Computed values

Si substituting for P (site 3 of 5) in In5GaP5Sb (Pmm2) (1 in 20) was studied in LDA (remark: doubtful: it includes the strain energy of another functional's geometry), where its substitution energy equals 1.43 eV.
Within r²SCAN+SOC, a gallium-for-indium substitution (14-fold site) in rhombohedral ordered Sr0.5Ca0.5LaIn2 (R-3m, No. 166) (1 in 16) (remark: doubtful: it includes the strain energy of another functional's geometry) is found to have a substitution energy of 0.18 eV.
Within r2SCAN, a titanium-for-vanadium substitution (next to 1 Al, 7 Cr and 6 V) in monoclinic V6Cr5Al (C2/m, No. 12) (1 in 12) is found to have a substitution energy of 0.36 eV.
Ba substituting for K in K2B2S7 (P-1) (1 in 8) was studied in vdW-DF2 (remark: doubtful: it includes the strain energy of another functional's geometry), where its substitution energy equals -1.00 eV.